Calculated properties

We ran r2SCAN+rVV10 on K2SrBe2F8 [R-3m] and found that its crystallographic density Dx is 3.35 g cm⁻³, its signed distance to the hull of all other phases (positive above) is -5 meV atom⁻¹ and its cohesive energy is 5.08 eV atom⁻¹.

We ran r2SCAN+rVV10 on Ge3Si [P3m1] and found that its crystallographic density Dx is 4.68 g cm⁻³ and its cohesive energy is 4.22 eV atom⁻¹.

We ran DFT-r2SCAN on TlPb₃S₄ [Fm3̄m, #225] and found that its crystallographic density Dx is 7.51 g cm⁻³, its cohesive energy is 3.36 eV atom⁻¹ and its Fermi-level density of states is 0.016 per eV per atom.

When Li₂CrF₅ [C2/m, #12] is calculated with r2SCAN+U, the crystallographic density Dx is 3.02 g cm⁻³.